According to r2SCAN, the (001) surface plane of orthorhombic AlMnTi2 (space group Pmma, no. 51) (slab: large) has an adsorption energy of Cl by r2SCAN of -2.04 eV, an adsorption energy of OH by r2SCAN of -1.95 eV and an adsorption energy of Cl less that of OH by r2SCAN of -0.09 eV.
According to r2SCAN, the (001) surface plane of monoclinic AlCu (space group P2/m, no. 10) (slab: large) has an adsorption energy of Cl by r2SCAN of -0.88 eV.